Calculated properties

We ran r2SCAN+rVV10 on polar o-Hf₀.₅Zr₀.₅O₂ co-doped on the cation sublattice with Ba (3.12%) and Ta (6.25%) (stress-free, one quasi-random Zr15Hf14Ta2BaO64 cell) and found that its V per cation is 33.85 Å3 and its average anion off-centring along the polar direction, relative to the fluorite sites is 0.292 angstrom.

When H2O adsorbed on Rh(211) precovered with 1.7 (MeCp) per nm² (1.78 nm² cell) is calculated with rev-vdW-DF2 (remark: this method missed its lab check on clean surfaces; the layer rearranges into a lower form than its reference; the clean surface's cell may differ in width), the ΔΔE_ads vs. clean surface (positive = weaker binding) is 0.12 eV.

We ran PBEsol on r2SCAN+rVV10 geometries on a polar o-phase (Pca21) Hf₀.₅Zr₀.₅O₂ (001) film with 3 layers of metal ions and vacuum on both sides (polar axis c, Hf and Zr in alternate planes, with 2 H2O taken up on each face and 1 × (H⁺ taken off on the positive face and H⁺ added on the negative face) per 26 Å² cell) (remark: not checked against measurements; the bare film is only metastable) and found that its H₂O adsorption energy per cell relative to the bare film (negative = favorable) is -8.135 eV.

We ran rev-vdW-DF2 on Ni(CO)₄* on CO-precovered Ni-terminated δ-Ni₂Si(100) (cell axes ordered b < a < c, 3.8 CO per nm²) (1.05 nm² cell) (remark: this method missed its lab check on clean surfaces; the layer rearranges into a higher form than its reference, and a lower one may exist; it may split as it lands; an adsorbed state may be short-lived) and found that its ΔΔE_ads vs. clean surface (positive = weaker binding) is 0.34 eV.

When O adsorbed on Al/Ru-terminated RuAl(110) (1.3 O atoms/nm², most stable site) is calculated with rev-vdW-DF2, the maximum host-atom displacement Δr_max is 0.22 angstrom and the host strain energy E_strain is 0.20 eV.

We ran PBE0-D3(BJ)//ωB97X-D3(BJ) on the gas-phase dissociative ionization e⁻ + Pt(MeCp)HMe2 → Pt(MeCp)Me2 + H⁺ + 2 e⁻ (remark: not checked against measurements) and found that its 0 K thermochemical threshold energy is 16.41 eV.

When a C atom (bonded to 3 H and Si; C-Si 1.91 Å) of intact adsorbed SiMe3(NHSiMe3) on p(2×2)-O/Ir(111) (0.25 ML, fcc hollow) (coverage 0.98 per nm²) is calculated with RPBE ΔSCF on r2SCAN+rVV10 geometries (remark: not checked against measurements), the core-level C 1s binding-energy shift (relative to C bonded to 3 H and Si in gaseous SiMe3(NHSiMe3), 1.87 Å from its heavy neighbour, after adding the adsorbate-free surface's work function) is -0.96 eV.

When a C atom (in C4H9Si; bonded to 3 H and Si) of reacted SiMe4 (split into C4H9Si (on Si) and 3 × H (on N)) on beta-Si₃N₄ (0001) (clean surface) (coverage 0.67 per nm²) is calculated with r2SCAN+rVV10 (remark: the surface is metastable, as it has a lower form; other products may be lower), the r(C-H) is 1.09 angstrom, the r(C-Si) is 1.88 angstrom and the Δz above the uppermost heavy atom of the adsorbate-free surface is 3.8 angstrom.

When the S-decorated V_O near the interface between the (100) face of orthorhombic Hf₀.₅Zr₀.₅O₂ and amorphous SiO₂ (0.3 Å into the orthorhombic Hf0.5Zr0.5O2 from interface 1) is calculated with TASK (remark: one site in one model; the passivant doesn't stay bonded at the defect; the defect moves or rebonds away from this site; includes a wider rearrangement of the stack; its depth differs with its charge; the same calculation in HSE06 missed its lab check), the (+5/+4) charge transition level above the VBM of orthorhombic Hf₀.₅Zr₀.₅O₂ is 1.29 eV.

When a free-standing (001) film of 6 cation layers cut from polar orthorhombic (Pca21) Hf0.5Zr0.5O2 (polar axis c, Hf and Zr in alternate planes, 1×2 cell, with 2 × (OH⁻ added on the positive face and H⁺ added on the negative face), doped with 2 Ga for Hf and 1 O vacancy per 53 Å² cell, dopants in the outermost cation layer at the polarization's positive face) is calculated with PBEsol on r2SCAN+rVV10 geometries (remark: not checked against measurements; sensitive to the arrangement of H), the doping-induced shift of the vacuum level at the positive polar face relative to that at the negative polar face is 0.06 eV.

We ran LAK on r2SCAN geometries on 4H-SiC (P63mc) with Mn on 6.25% of the Si sites (3.0×10²¹ cm⁻³) (periodic array of neutral dopants, site beside 4 C (quasi-cubic), at the undoped r2SCAN lattice, site symmetry 3m, no spin-orbit coupling) (remark: not checked against measurements; another form is close in energy, and other methods may prefer it) and found that its mean energy of the lowest minority-spin Mn d level in the conduction band above the valence band edge is 3.36 eV, its lower band edge of the lowest minority-channel Mn d resonance in the conduction band with respect to the VBM is 2.79 eV, its top of the lowest spin-minority Mn d-derived band in the CB, measured from the VBM is 3.88 eV, its filling fraction of the lowest-lying minority-spin Mn d state in the conduction band is 0.0 % and its share on Mn of the lowest minority-spin Mn d level in the conduction band is 78 %.

When the (101̄0) surface of elemental magnesium (Mg) in No. 194 (16.5 Å slab, relaxed in the 1×1 cell, cut between atomic planes 1.83 Å apart, for the outermost Mg atom) is calculated with r2SCAN, the outward displacement from the ideal bulk position is -0.06 angstrom, the magnitude of the lateral shift from the unrelaxed bulk position is 0.00 angstrom and the nearest-neighbour Mg-Mg distance is 3.117 angstrom.

We ran HSE06 on the Al_{Sn}–Al_{Sn} pair in rutile tin(IV) oxide (in its lowest form at each charge) (remark: not checked against measurements) and found that its relaxation volume in charge state -1 with the Fermi level at the valence band maximum is -14.1 Å3 and its relaxation volume for q = -1, E_F at the CBM is -22.9 Å3.

We ran r2SCAN+rVV10 on the band of the torsion of OH bonded to Hf (one mode per cell) at the reacting site before the step Hf-O-H* + Zr(NMe2)4 → Hf-O-Zr(NMe2)3* + HNMe2 (earlier: HfCl4 binds at O-H and loses Cl as HCl, then H2O replaces the grafted group's Cl with OH, releasing HCl (three times)) on α-cristobalite SiO₂(101) surface with 4.9 single silanol groups per nm² (1.6 nm² cell) (remark: less sure, as it couples to atoms that were held) and found that its share of the assigned vibration in the band is 76 %.

We ran HSE06 ΔSCF on r2SCAN geometries on the Na_{Cd}–Va_{Te} pair in zinc blende cadmium(II) telluride (charge +1, atom: Na with 3 Te at 2.95 Å, part of the defect) (remark: such values missed their lab check, which had only other elements) and found that its Na 1s XPS chemical shift vs. Na on the Cd site (q = -1) is 1.54 eV.

When transition state no. 3 in the aqueous NH₂O⁻ reaction that cleaves the homonuclear Si-Si bond of SiH(OH)₂-SiH₃, a silicon cluster model (3 further explicit waters, etchant at 1 mol/L, associative path; at this point: H transfer) is calculated with B3LYP-D4/C-PCM, the interatomic distance r(Si-Si) for the bond to the departing group is 4.108 angstrom and the magnitude of the unstable-mode frequency is 889 cm^-1.

We ran r2SCAN+rVV10 on a neutral Pb atom on Si's site in adsorbate-free Ge-terminated Si(001) surface with 2×1 periodicity (2.36 nm² cell) and found that its mean bond length of Pb to its host neighbors in the ninth layer is 2.57 angstrom.

We ran B3LYP-D4/C-PCM on the third transition state in the aqueous cleavage of the Si-Si bond of SiF-Si at a corner of a ten-atom cage cut from silicon and capped with H, as on a (111) face (a cluster model of silicon) by water (helped by NH3) (3 further explicit waters, etchant at 1 mol/L, associative path; at this point: H transfer) and found that its interatomic distance r(Si-Si) for the bond to the departing group is 4.090 angstrom and its magnitude of the unstable-mode frequency is 775 cm^-1.

We ran DD-PBE0 on HSE06 geometries on Rh on Ti's site in rutile TiO2 in P42/mnm (charge +1, spin 1, about Cs symmetry, nucleus: Ti with 6 O at 1.82 to 2.16 Å, 3.66 Å from the atom with the most spin, mean of 2 alike) and found that its atomic spin population (Voronoi partitioning) is -0.003 electrons.

When a single Mg-for-Ta substitution 0.6 Å deep in the N-terminated ε-TaN(101̄1) slab is calculated with rev-vdW-DF2, the Mg height above the topmost atoms of the clean surface is -0.46 angstrom, the off-site relaxation distance of magnesium is 0.15 angstrom, the d_min(Mg–N) is 2.06 angstrom, the d_min(Mg–Ta) is 2.84 angstrom, the q_Bader(Mg) is 1.59 e and the maximum host-atom displacement Δr_max is 0.11 angstrom.

When [Fe(C₆H₆O₇)(H₂O)₃] dissolved in water (octahedral, quintet, ligand bound by 1 alcohol OH and 2 carboxyl O, protonated at carboxyl O and coordinated alcohol O; ligand, in any protonation state: citrate) is calculated with B3LYP-D4/C-PCM with no outer waters, the O-H bond distance (most positive H) is 0.971 angstrom, the zero-point vibrational energy is 531.1 kJ mol⁻¹ and the CN(Fe) is 6.

We ran LAK on r2SCAN geometries on an O atom (of a hydroxyl; neighbours Zn at 1.91 Å (which has 3 O), Zn at 1.95 Å (4 O); H at 0.968 Å; 0.97 Å from the defect) at interstitial H (charge +1; as a hydroxyl; nearest metals Zn at 2.5 Å, Zn at 2.6 Å, Ga at 3.3 Å, Zn at 3.4 Å and In at 3.4 Å) in amorphous InGaZnO4 of low density (5.24 g/cm³) (remark: such values missed their lab check; a learned potential made the glass; includes a lasting rearrangement of the glass; the sign means little, as η is near 1) and found that its ¹⁷O quadrupole coupling C_Q (eQV_zz/h) is -6.68 MHz and its asymmetry η_Q of the quadrupole coupling tensor is 0.88.

When the ligand transfer F* + Al(C2H5)3 → C2H5* + AlF(C2H5)2, which hands C2H5 to a top Al atom (originally bonded to 2 O and 2 F) on fluorinated α-Al2O3(0001), with 10.2 F per nm² (1.37 nm² cell) is calculated with r2SCAN+rVV10 (remark: the starting site has a lower form), the ΔZPE of activation from the adsorbed state is -0.03 eV, the ZPVE correction to the saddle-point energy relative to isolated reactants is 0.04 eV, the change in zero-point energy on adsorption, before reaction is 0.08 eV and the ΔZPE of reaction (separated reactants → separated products) is 0.02 eV.

When one H2O molecule in GeSe (amorphous) (at one cell's lowest site, centred 2.92 Å from the nearest atom of the undisturbed glass, closest contact H to Se 2.56 Å, at rest) is calculated with r2SCAN+rVV10 (remark: a learned potential made the glass), the ω_harm of the guest (highest mode, fixed host) is 3700 cm^-1, the 2nd highest harmonic frequency from the guest-only partial Hessian is 3610 cm^-1, the 3rd highest guest harmonic frequency in the frozen-host approximation is 1570 cm^-1, the harmonic wavenumber ν̃ of the 4th highest guest mode in a rigid glass matrix is 430 cm^-1, the harmonic wavenumber ν̃ of the 5th highest guest mode in a rigid glass matrix is 350 cm^-1 and the harmonic wavenumber ν̃ of the 6th highest guest mode in a rigid glass matrix is 250 cm^-1.

When the entrance-channel complex of the gas-phase Hf(CH₃O)₄ + CH₃ → Hf(CH₃O)₃(HCHO) + CH₄ abstraction (doublet) is calculated with ωB97X-D3(BJ), the distance between the C and H atoms whose bond is broken in the reaction is 1.11 angstrom, the carbon-hydrogen bond order from Mayer analysis for the bond that the reaction breaks is 0.97, the C–H separation for the bond created by the reaction is 3.13 angstrom and the Mayer bond order (MBO) of the C–H bond created during the reaction is 0.00.

We ran HSE06 on r2SCAN geometries on an In atom (bonded to 6 O; 3.63 Å from the defect) at interstitial H (charge -1; as a hydroxyl; nearest metals Zn at 2.4 Å, In at 2.4 Å, Zn at 2.4 Å, In at 2.5 Å and Zn at 2.9 Å) in amorphous In-Ga-Zn-O (In:Ga:Zn = 5:1:6) (remark: such values missed their lab check, which had only other elements; a learned potential made the glass; the structure isn't a minimum in HSE06; it may ionize in a larger cell; metals trap two of the electrons, and in HSE06 such forms are almost never as stable as charge +1) and found that its quadrupole coupling constant C_Q of ¹¹⁵In is -146 MHz.

When a surface Ga atom (bonded to 3 As, and to N of the adsorbate; 0.6 Å below the adsorbate-free surface's top heavy atom) beside intact adsorbed N2H4 on clean In₀.₅Ga₀.₅As(110) surface (coverage 0.69 per nm²) is calculated with r2SCAN+rVV10 (remark: the alloy is an ordered stand-in), the minimum Ga–As bond length is 2.46 angstrom, the maximum bond distance r_max(Ga–As) is 2.47 angstrom and the distance from surface Ga to the bonded N atom of the adsorbate is 2.10 angstrom.

When an ordered monolayer of the alcohol C12H26O (R-OH → RO* + H*, R = dodecyl, H* on a surface anion) on bare tetragonal SrTiO3(001), TiO2-ended (3.3 molecules per nm², 1 per cell) is calculated with BEEF-vdW on rev-vdW-DF2 geometries (remark: this kind of calculation missed its lab check; such changes were mostly too negative), the work function shift ΔΦ on coating (vacuum-level step, excluding band bending) is -0.59 eV.

We ran B2GP-PLYP-D3(BJ)//ωB97X-D3(BJ) on the gas-phase ion-pair formation e⁻ + Ru(CO)4(NCMe) → Ru(CO)3(NCMe)⁻ (rearranged) + CO⁺ + e⁻ (NCMe: acetonitrile) (remark: not checked against measurements) and found that its 0 K thermochemical threshold energy is 14.13 eV.

When the band of the C-H stretch of CH3 bonded to Al and Ru (the lower in wavenumber of 2 such; one mode per cell) at the reacting site after the step AlMe3 → AlMe2* + Me* on p(2×2)-O on Ru(0001) at a quarter monolayer in hcp hollows (1.0 nm² cell) is calculated with rev-vdW-DF2 (remark: not checked against measurements; the product may have lower forms), the IR intensity per cell from the dynamic dipole normal to the surface is 1.4 km/mol.

We ran G0W0@ωB97X-D3(BJ)//ωB97X-D3(BJ) on gaseous AuCl(N2) (name: chloro(dinitrogen)gold) (remark: not checked against measurements) and found that its binding energy of the occupied level numbered 7 from the HOMO, degenerate sets counted once is 18.4 eV, its binding energy of the occupied level numbered 8 from the HOMO, degenerate sets counted once is 21.9 eV, its binding energy of the occupied level numbered 9 from the HOMO, degenerate sets counted once is 23.9 eV and its binding energy of the occupied level numbered 10 from the HOMO, degenerate sets counted once is 36.6 eV.

We ran LAK with a full core hole on r2SCAN geometries on an O atom (neighbours Ga at 1.84 Å (which has 4 O), Ga at 1.91 Å (4 O), Ga at 1.94 Å (3 O); 2.43 Å from the defect) at an O vacancy (charge 0; the missing O was bonded to 2 In and 1 Ga; nearest metals Ga at 1.4 Å, In at 2.1 Å, In at 2.5 Å, Ga at 2.9 Å and Ga at 3.3 Å) in amorphous ternary oxide containing indium and gallium in a mole ratio of 1 to 2 (1 eV broadening, energy scale calibrated to ZnO's measured peak) (remark: not checked against measurements; a learned potential made the glass) and found that its absolute height of the 1st of 3 peaks in the oxygen K-edge absorption spectrum is 1.21 Mb, its maximum cross-section σ_max of O K-edge absorption peak 2 of 3 is 1.02 Mb and its O K-edge XAS peak height (absolute cross section, 3rd of 3 peaks) is 0.48 Mb.